Computed values

With r2SCAN with hybrid band edges, we obtain for amorphous Pr0.5Zr0.5O1.07N0.46 on 4H-SiC (remark: a learned potential made the glass; this method failed a lab check: barrier for electrons; 4f levels left out) an electron barrier of -0.101 eV.

Calculations on monolayer ZrS2 on As(0001) with r2SCAN+rVV10 with HSE06 band edges (remark: this method failed a lab check: a barrier's change between two contacts, against spectra) yield an electron barrier of 0.277 eV and a hole barrier of 1.71 eV.

With r2SCAN+rVV10 with HSE06 band edges, we obtain for the Ni₂Si(001)/K₂S₃(010) interface, lattice match 3 (remark: this method failed a lab check: a barrier's change between two metals on one substrate) an electron barrier of 1.07 eV and a hole barrier of 1.30 eV.

With r2SCAN+rVV10 with HSE06 band edges, we obtain for Fm-3m Au(100) on I-42d AgInTe2(001) (remark: this method failed a lab check: a barrier's change between two metals on one substrate) an electron barrier of 0.511 eV and a hole barrier of 0.286 eV.

Calculations on the Cr(110)/1L-antimonene contact with r2SCAN+rVV10 with HSE06 band edges (remark: this method failed a lab check: a barrier's change between two contacts, against spectra) yield an electron barrier of 0.812 eV and a hole barrier of 0.657 eV.

Calculations on SrGe on Ge(100) with r2SCAN with HSE06 band edges yield an electron barrier of 0.496 eV and a hole barrier of 0.156 eV.

Calculations on the Ag(111)/As₂O₅(101) interface with r2SCAN+rVV10 with HSE06 band edges (remark: this method failed a lab check: a barrier's change between two metals on one substrate) yield an electron barrier of 0.380 eV and a hole barrier of 3.41 eV.

With r2SCAN+rVV10 with HSE06 band edges, we obtain for Fm-3m Cu(111) on I-42d SiO2(101) (remark: this method failed a lab check: a barrier's change between two metals on one substrate) an electron barrier of 3.26 eV and a hole barrier of 4.57 eV. As measured, Cu on SiO2 (amorphous) has a Schottky barrier for electrons of 3.85 eV (film, thermal oxide on (100) Si, internal photoemission).